According to r2SCAN+rVV10, a neutral Be vacancy (V_Be) in BeS2Zn in I-42d (32-atom cell) (remark: doubtful: the moment doesn't fit the electron count, so bands are partly filled on this k-mesh) has a M_tot per cell of 1.186 Bohr magnetons and a largest on-site spin moment of 0.156 Bohr magnetons.
At the r2SCAN+D3(BJ) level, a neutral Al-on-Te antisite (site 2 of 2) in SrAl2Te4 in Cccm (28-atom cell) shows a M_tot per cell of 1 Bohr magnetons and a largest on-site spin moment of 0.235 Bohr magnetons.
At the PBEsol level, a Fe atom occupying a Ni lattice site (Fe_Ni) in NiO6Sr2W in I4/m (1 in 4) shows a M_tot per cell of 6.001 Bohr magnetons and a largest on-site spin moment of 1.563 Bohr magnetons.
At the r2SCAN level, W substituting for Cu in Cu3N in Pm-3m (1 in 24) (remark: doubtful: the moment doesn't fit the electron count, so bands are partly filled on this k-mesh) shows a M_tot per cell of 1.15 Bohr magnetons and a largest on-site spin moment of 0.487 Bohr magnetons.
At the PBEsol level, a Hf atom occupying a vanadium lattice site (Hf_V) in CoO4V in C2/m (1 in 6) shows a M_tot per cell of 0.989 Bohr magnetons and a largest on-site spin moment of 0.410 Bohr magnetons.
At the optB88-vdW level, Ti substituting for Cu in MgCu2SiS4 in Pmn21 (1 in 8) shows a M_tot per cell of 2.999 Bohr magnetons and a largest on-site spin moment of 2.061 Bohr magnetons.
According to r2SCAN+rVV10, a Mg atom occupying a Hf lattice site (Mg_Hf) in OII-HfO2 (1 in 8) has a M_tot per cell of 2 Bohr magnetons and a largest on-site spin moment of 0.549 Bohr magnetons.
At the rev-vdW-DF2 level, an In atom occupying a S lattice site (In_S) in hexagonal GaS (1 in 16) (remark: doubtful) shows a M_tot per cell of 0.107 Bohr magnetons and a largest on-site spin moment of 0.009 Bohr magnetons.
At the PBEsol level, Mn substituting for Fe in Ba3MgFe2O9 in P-3m1 (1 in 6) shows a M_tot per cell of 1 Bohr magnetons and a largest on-site spin moment of 2.095 Bohr magnetons.
At the r2SCAN level, neutral F at an interstitial site (F_i) in Cr3GaHfSe8 in R3m (26-atom cell) (remark: doubtful: the moment doesn't fit the electron count, so bands are partly filled on this k-mesh) shows a M_tot per cell of 18.76 Bohr magnetons and a largest on-site spin moment of 3.064 Bohr magnetons.
At the HLE16 level, a neutral Si vacancy (V_Si) in Li4N6Si2Sr3 in C2/m (45-atom cell) shows a M_tot per cell of 4 Bohr magnetons and a largest on-site spin moment of 0.839 Bohr magnetons.
At the vdW-DF-cx level, Ba substituting for Y in hexagonal YH3O3 in P63/m (1 in 4) (remark: doubtful: the moment doesn't fit the electron count, so bands are partly filled on this k-mesh) shows a M_tot per cell of 0.709 Bohr magnetons and a largest on-site spin moment of 0.070 Bohr magnetons.